First-principles data

RPBE//rev-vdW-DF2 gives decomposition of adsorbed CHNH to adsorbed CH and adsorbed NH on the Mo(110) surface (remark: not checked against measurements) a surface reaction energy ΔE, each adsorbate in its own cell of -1.11 eV.
r2SCAN+rVV10//rev-vdW-DF2 gives decomposition of adsorbed CH$_3$CO to adsorbed CH$_3$ and adsorbed CO on the Ru(0001) surface (remark: not checked against measurements) a surface reaction energy ΔE, each adsorbate in its own cell of -0.80 eV.